HSE06+D3 predicts that Cs8Li5Cu3Te8 [P-4m2] has a calculated band-gap energy of 2.10 eV.
evGW0 predicts that HgCdZn₂Te₄ [I-4] has a calculated band-gap energy of 1.66 eV.
DFT-HSE06 gives Li₃Cu₃Zn₂Al₆S₁₄ [C222] a calculated band-gap energy of 3.23 eV.
DFT-r2SCAN predicts that Ca₂HfTiO₆ [P2₁/c] has a calculated band-gap energy of 3.46 eV.
DFT-HSE06 predicts that FeTe [Cmc2₁] has a calculated band-gap energy of 2.12 eV.
DFT-r2SCAN gives Zr8CuB15 [P-6m2] (no spin) a calculated band-gap energy of 0.00 eV.
DFT-HSE06 gives CaAl₂SiC₃ [P6₃mc] a calculated band-gap energy of 1.61 eV.
DFT-r2SCAN predicts that BaTa₃W₃N₉ [P31m] has a calculated band-gap energy of 0.00 eV.
DD-r2SCANH with spin-orbit coupling gives ZnBeSi2N4 [Pc] a calculated band-gap energy of 6.71 eV.
DFT-HSE06 gives PbGe2O6 [P-31m] a calculated band-gap energy of 1.76 eV.
DFT-r2SCAN predicts that PbMg₈Si₇F₄₈ [P1] has a calculated band-gap energy of 1.73 eV.
DFT-HSE06 predicts that Na3Y3HgO7 [R3] has a calculated band-gap energy of 3.57 eV.